ωB97M-V/SMD//B3LYP-D4 run on Al–O bond cleavage in AlF2(H2O)-OAl(OH)2(H2O) (a cluster model of Al2O3) by HF together with H3O⁺ in aqueous solution, 3 extra explicit H2O, [preassociated etchant] = 1 M, via initial coordination of the entering group to the metal (remark: this method missed its lab check; the metal has fewer neighbors than in many solids, so may react far more easily than its film; the metal may hold too few waters; ωB97M-V's barriers on metals are below measured ones; forms with a further bridge, which can be much lower, were left out) finished: gas-phase electronic part of the Gibbs energy barrier at 25 °C = 83.8 kJ/mol, continuum solvation part of the Gibbs energy barrier at 25 °C = -57.4 kJ/mol, zero-point part of the Gibbs energy barrier at 25 °C = 6.3 kJ/mol, thermal enthalpy part of the Gibbs energy barrier at 25 °C = -3.6 kJ/mol, entropic (-TΔS) part of the Gibbs energy barrier at 25 °C = 8.4 kJ/mol
ωB97M-V/SMD//B3LYP-D4 run on aqueous-phase scission of the Si-C linkage by HF2⁻ in the SiF3-CH3 cluster representing an organosilicate low-κ dielectric, associative pathway, 3 additional explicit waters, etchant concentration 1 mol/L (remark: this method missed its lab check) finished: gas-phase electronic part of the Gibbs energy barrier at 25 °C = 65.9 kJ/mol, continuum solvation part of the Gibbs energy barrier at 25 °C = -20.5 kJ/mol, zero-point part of the Gibbs energy barrier at 25 °C = 5.2 kJ/mol, thermal enthalpy part of the Gibbs energy barrier at 25 °C = -2.2 kJ/mol, entropic (-TΔS) part of the Gibbs energy barrier at 25 °C = 58.8 kJ/mol
ωB97M-V/SMD//B3LYP-D4 run on aqueous cleavage of the Si-O bond of Si(CH=CH2)(OH)2-OSiH3 (a cluster model of a low-k film or a silane's monolayer) by F⁻, associative pathway, 3 additional explicit waters, etchant concentration 1 mol/L (remark: this method missed its lab check) finished: gas-phase electronic part of the Gibbs energy barrier at 25 °C = -99.4 kJ/mol, continuum solvation part of the Gibbs energy barrier at 25 °C = 79.5 kJ/mol, zero-point part of the Gibbs energy barrier at 25 °C = 16.5 kJ/mol, thermal enthalpy part of the Gibbs energy barrier at 25 °C = -6.6 kJ/mol, entropic (-TΔS) part of the Gibbs energy barrier at 25 °C = 70.0 kJ/mol
ωB97M-V/SMD//B3LYP-D4 run on the aqueous cleavage of the Si-O bond of Si(OSiH3)2(OH)-OSiH3 (a cluster model of SiO2) by F⁻ with NH4⁺, 3 further explicit waters, etchant at 1 mol/L, its parts already together, associative path (remark: this method missed its lab check) finished: gas-phase electronic part of the Gibbs energy barrier at 25 °C = -53.1 kJ/mol, continuum solvation part of the Gibbs energy barrier at 25 °C = 50.2 kJ/mol, zero-point part of the Gibbs energy barrier at 25 °C = 10.3 kJ/mol, thermal enthalpy part of the Gibbs energy barrier at 25 °C = -3.8 kJ/mol, entropic (-TΔS) part of the Gibbs energy barrier at 25 °C = 66.6 kJ/mol